Calculated properties

r2SCAN molecular dynamics run on initially bare TiN(100), then modified (N replaced by 2 O: 8.4 per nm²), recoil ejection of O from the surface, kick along the outward normal to the O atom, which has 2 O-Ti bonds to the surface and is outermost, 0.71 nm² cell at 0 K, one trajectory after a recoil of 11.01 eV finished: rise of the O (at 57.23 fs) = 3.53 Å
r2SCAN molecular dynamics run on rearranged form of bare β-Ga2O3(010), recoil ejection of O from the surface, kick along the outward normal to the O atom, which has 2 O-Ga bonds to the surface and is outermost, 1.37 nm² cell at 0 K, one trajectory after a recoil of 8.276 eV finished: rise of the O (at 73.04 fs) = 3.51 Å
r2SCAN molecular dynamics run on rearranged form of α-cristobalite SiO2(101) with NH2, recoil ejection of O from the surface, kick along the outward normal to the O atom, which has 2 O-Si bonds to the surface and lies 2.29 Å below the highest atom, 1.63 nm² cell at 0 K, one trajectory after a recoil of 12.33 eV finished: rise of the O (at 56.78 fs) = 3.50 Å, rise of the O (at 70.28 fs) = 4.02 Å, rise of the O (at 83.78 fs) = 4.53 Å